DFT results

With HSE06, we obtain for LiSrRuF<sub>6</sub> in No. 149 a max abs(m) in Ru atomic spheres of 0.67 μ_B.
With r2SCAN, we obtain for YTi<sub>2</sub>Co<sub>3</sub> in No. 123 a m(Y) of -0.14 μ_B and a m(Ti) of -0.41 μ_B.
Calculations on LiTiMoO4 in Cmcm with r2SCAN+U yield a distance to the convex hull of 46 meV atom⁻¹ and a ρ of 4.41 g/cm³.
With HSE06, we obtain for K<sub>2</sub>LaPaS<sub>4</sub> in No. 10 a calculated energy gap of 0.00 eV.
With r2SCAN+U, we obtain for CrAsO4 in Pnma a number of 2p electrons per oxygen atom in filled states of 5.0 and an oxygen 2p band centre (filled states only, valence band top at zero) of -3.52 eV.
Calculations on BiCr<sub>2</sub>WO<sub>8</sub> in No. 65 with r2SCAN+U yield an average Bader volume of Bi of 14.4 Å3, an average Bader volume of Cr of 8.0 Å3, an average Bader volume of W of 8.6 Å3 and an average Bader volume of O of 12.3 Å3.
Calculations on Y<sub>3</sub>Au<sub>2</sub>Zn<sub>9</sub> in No. 71 with r2SCAN yield an average Bader charge of Y of 1.67 e, an average Bader charge of Au of -1.14 e and an average Bader charge of Zn of -0.30 e.
With r2SCAN, we obtain for TiNbCP in No. 186 a distance between the nearest titanium and carbon atoms of 2.17 Å, a distance between the nearest niobium and carbon atoms of 2.24 Å and a distance between the nearest titanium and phosphorus atoms of 2.53 Å.
Calculations on MoPd<sub>6</sub>Ag in No. 123 with r2SCAN (remark: metallic, and in good metals electrons carry most of the heat) yield a B/G ratio of 2.67, a longitudinal elastic wave velocity (v<sub>l</sub>) of 4.90 km s⁻¹, a transverse sound velocity of 2.45 km s⁻¹, a Debye-averaged speed of sound of 2.75 km s⁻¹, a Debye temp. of 331 K and a minimum lattice thermal conductivity κ<sub>min</sub> of 0.89 W m⁻¹ K⁻¹.
Calculations on Sr2RhCu3Sn4 in P-4m2 with r2SCAN yield an average volume per atom of 22.2 Å^3/atom.
With HSE06, we obtain for ZnFeAs<sub>2</sub>O<sub>7</sub> in No. 14 a calculated direct gap E<sub>g</sub>^dir of 2.13 eV.
With r2SCAN, we obtain for La<sub>2</sub>RuGa in No. 11 a magnitude of e²qQ/h at the Ga site of 14.3 MHz and a highest zero-field quadrupole resonance frequency of the Ga nuclei of 7.28 MHz.
With r2SCAN+U shifted to the HSE06 gap, we obtain for Ca<sub>3</sub>CoRhO<sub>6</sub> in No. 15 a n<sub>∞</sub> of 2.31, an ε<sub>inf</sub> of 5.32, a n(589 nm) of 2.31, a zero-frequency electronic birefringence Δn(0) of 0.327, a birefringence at a wavelength of 589 nm of 1.154 and an absorption threshold for vertical transitions at α = 1 μm⁻¹ of 1.63 eV.
With r2SCAN, we obtain for Mg3RuPd2In3 in P-62m a real part ε<sub>1</sub> of the complex permittivity for 633 nm light of -7.6 and an imaginary permittivity ε″ at 633 nm of 16.
Calculations on Ba3Pd7Pt2 in R-3m with r2SCAN yield an unscreened Drude plasma energy of 1.86 eV, a minimum unscreened ħω_p over polarizations of 1.73 eV, an energy of the lowest-lying plasmon of 23.87 eV, an α<sub>s</sub> (opaque sample) of 46 %, a fraction of daylight transmitted by a 10-nm-thick film of 22 % and a hyperbolic window width of 0.00 eV.
Calculations on V5Ge2As in I4/mcm with r2SCAN yield a heat of formation of -0.39 eV atom⁻¹.